DFT results

formula  space group  system  theory  remark  surface energy [J/m2]
orthorhombic CuLa3  Imm2  (1 0 0) surface, 7.2 Å thick layer  BEEF-vdW  doubtful: it includes the strain energy of another functional's geometry  0.89
rhombohedral Ag2BaGa2Mg2  R-3m  (10-11) surface, 7.8 Å thick layer  optB88-vdW  doubtful: it includes the strain energy of another functional's geometry  0.87
MgPdF6  R-3  (10-10) surface, 4.3 Å film  LDA  doubtful: it includes the strain energy of another functional's geometry  0.99
MoCr4  I4/m  (110) surface, 9.1 Å film  HSE06  doubtful: it includes the strain energy of another functional's geometry  3.77
tetragonal SnTa2  I4/mmm  (1 0 0) surface, 8.8 Å thick layer  HSE06  doubtful: it includes the strain energy of another functional's geometry  2.40
orthorhombic Mg2S2SeZn  Cmc21  (1 1 0) surface, 18.0 Å thick layer  PBEsol  -  0.47
tetragonal Nb4O5  P42/nmc  (0 0 1) surface, 9.6 Å thick layer  r2SCAN  -  2.15
monoclinic InNTi3  C2/m  (1 0 0) surface, 17.7 Å thick layer  r2SCAN+SOC  -  1.67
orthorhombic Ag2CuSn  Pmmn  (1 0 0) surface, 6.9 Å thick layer  PBEsol  -  0.85
monoclinic ordered Ge0.5Si0.5O2  P21/c  (0 0 1) surface, 9.4 Å thick layer  r2SCAN  -  1.91
tetragonal IrTaZn2  I-4m2  (1 0 0) surface, 4.2 Å thick layer  HSE06  doubtful: it includes the strain energy of another functional's geometry  1.87
tetragonal AuPdSn  I4mm  (1 1 0) surface, 12.5 Å thick layer  OFR2  doubtful: it includes the strain energy of another functional's geometry  0.60
NbO2  P21/c  (001) surface, 5.1 Å film  vdW-DF-cx  doubtful: it includes the strain energy of another functional's geometry  1.17
Sc5Pd4Zn  P4/mmm  (110) surface, 6.9 Å film  HSE06  doubtful: it includes the strain energy of another functional's geometry  1.28
D022 Ni3W  -  (1 0 0) surface, 7.1 Å thick layer  optB86b-vdW  doubtful: it includes the strain energy of another functional's geometry  3.02
monoclinic Ag2CdGeSe3Te  Cm  (0 1 0) surface, 12.6 Å thick layer  HISS  doubtful: it includes the strain energy of another functional's geometry  0.35